Simulation summary

According to ωB97M-V/SMD//B3LYP-D4, the wet-etch step in which H3PO4 in water breaks the Ge-O bond of the SiGe cluster model GeH2(SiH3)-OH (explicit solvation by 3 further H2O, 1 mol dm⁻³ etchant, by an associative mechanism) (remark: this method missed its lab check) has a gas-phase electronic part of the Gibbs energy barrier at 25 °C of -54.3 kJ/mol, a continuum solvation part of the Gibbs energy barrier at 25 °C of 44.2 kJ/mol, a zero-point part of the Gibbs energy barrier at 25 °C of 3.2 kJ/mol, a thermal enthalpy part of the Gibbs energy barrier at 25 °C of -0.8 kJ/mol and an entropic (-TΔS) part of the Gibbs energy barrier at 25 °C of 54.1 kJ/mol.
According to ωB97M-V/SMD//B3LYP-D4, the aqueous cleavage of the Si-O bond of Si(OSiH3)2(OH)-OSiH3 (a cluster model of SiO2) by HF with acetic acid (3 further explicit waters, etchant at 1 mol/L, its parts already together, associative path) (remark: this method missed its lab check) has a gas-phase electronic part of the Gibbs energy barrier at 25 °C of -25.5 kJ/mol, a continuum solvation part of the Gibbs energy barrier at 25 °C of -2.5 kJ/mol, a zero-point part of the Gibbs energy barrier at 25 °C of 12.9 kJ/mol, a thermal enthalpy part of the Gibbs energy barrier at 25 °C of -4.8 kJ/mol and an entropic (-TΔS) part of the Gibbs energy barrier at 25 °C of 69.9 kJ/mol.
According to ωB97M-V/SMD//B3LYP-D4, the aqueous cleavage of the Si-Si bond of SiH(SiH3)2-SiH3 (a cluster model of silicon) by HO2⁻ (keeping its O-O bond) (3 further explicit waters, etchant at 1 mol/L, associative path) (remark: this method missed its lab check) has a gas-phase electronic part of the Gibbs energy barrier at 25 °C of -62.7 kJ/mol, a continuum solvation part of the Gibbs energy barrier at 25 °C of 89.9 kJ/mol, a zero-point part of the Gibbs energy barrier at 25 °C of 2.9 kJ/mol, a thermal enthalpy part of the Gibbs energy barrier at 25 °C of 0.5 kJ/mol and an entropic (-TΔS) part of the Gibbs energy barrier at 25 °C of 53.1 kJ/mol.
According to ωB97M-V/SMD//B3LYP-D4, the reaction in which peracetic acid oxidizes the Si–Ge bond of the SiGe model cluster SiH(GeH3)(SiH3)–GeH3 in water (one-step oxidation, [etchant] = 1 M, 3 extra explicit H2O) (remark: this method missed its lab check; ωB97M-V's barriers for Ge and SiGe are far above those from measured etch rates) has a gas-phase electronic part of the Gibbs energy barrier at 25 °C of 111.1 kJ/mol, a continuum solvation part of the Gibbs energy barrier at 25 °C of -39.8 kJ/mol, a zero-point part of the Gibbs energy barrier at 25 °C of -2.2 kJ/mol, a thermal enthalpy part of the Gibbs energy barrier at 25 °C of 1.7 kJ/mol and an entropic (-TΔS) part of the Gibbs energy barrier at 25 °C of 51.1 kJ/mol.
According to ωB97M-V/SMD//B3LYP-D4, the aqueous oxidation of the Si-Si bond of SiH2(OH)-Si(SiH3)2GeH3 (a cluster model of SiGe) by H2O2 (3 further explicit waters, etchant at 1 mol/L, multistep oxidation) (remark: this method missed its lab check) has a gas-phase electronic part of the Gibbs energy barrier at 25 °C of -21.8 kJ/mol, a continuum solvation part of the Gibbs energy barrier at 25 °C of 47.7 kJ/mol, a zero-point part of the Gibbs energy barrier at 25 °C of 2.9 kJ/mol, a thermal enthalpy part of the Gibbs energy barrier at 25 °C of -1.9 kJ/mol and an entropic (-TΔS) part of the Gibbs energy barrier at 25 °C of 58.7 kJ/mol.
At the ωB97M-V/SMD//B3LYP-D4 level, the aqueous cleavage of the Al-O bond of Al(OH)2(H2O)-OAl(OH)2(H2O) (a cluster model of Al2O3) by oxalic acid (pathway with the entering group first bound to the metal, at 1 M etchant with 3 more explicit waters) (remark: this method missed its lab check; the metal has fewer neighbors than in many solids, so may react far more easily than its film; the metal may hold too few waters; ωB97M-V's barriers on metals are below measured ones; forms with a further bridge, which can be much lower, were left out) shows a gas-phase electronic part of the Gibbs energy barrier at 25 °C of 48.4 kJ/mol, a continuum solvation part of the Gibbs energy barrier at 25 °C of 27.0 kJ/mol, a zero-point part of the Gibbs energy barrier at 25 °C of -1.4 kJ/mol, a thermal enthalpy part of the Gibbs energy barrier at 25 °C of -4.5 kJ/mol and an entropic (-TΔS) part of the Gibbs energy barrier at 25 °C of 9.2 kJ/mol.
According to ωB97M-V/SMD//B3LYP-D4, the splitting of Si(OSiH3)2(SiH3)-SiH3 (a cluster standing in for silicon buried under its native oxide film) at its Si-Si bond by OH⁻ dissolved in water (explicit solvation by 3 further H2O, 1 mol dm⁻³ etchant, by an associative mechanism) (remark: this method missed its lab check; rough, as its top isn't a saddle) has a gas-phase electronic part of the Gibbs energy barrier at 25 °C of -36.2 kJ/mol, a continuum solvation part of the Gibbs energy barrier at 25 °C of 6.2 kJ/mol, a zero-point part of the Gibbs energy barrier at 25 °C of 10.4 kJ/mol, a thermal enthalpy part of the Gibbs energy barrier at 25 °C of 0.2 kJ/mol and an entropic (-TΔS) part of the Gibbs energy barrier at 25 °C of 55.5 kJ/mol.
At the ωB97M-V/SMD//B3LYP-D4 level, Si-O bond breaking by H2F3⁻ in the water-solvated Si(OSiH3)2(CH3)-OSiH3 cluster model of a low-permittivity organosilicate (explicit solvation by 3 further H2O, 1 mol dm⁻³ etchant, by an associative mechanism) (remark: this method missed its lab check) shows a gas-phase electronic part of the Gibbs energy barrier at 25 °C of -85.3 kJ/mol, a continuum solvation part of the Gibbs energy barrier at 25 °C of 69.7 kJ/mol, a zero-point part of the Gibbs energy barrier at 25 °C of 15.4 kJ/mol, a thermal enthalpy part of the Gibbs energy barrier at 25 °C of -5.0 kJ/mol and an entropic (-TΔS) part of the Gibbs energy barrier at 25 °C of 70.7 kJ/mol.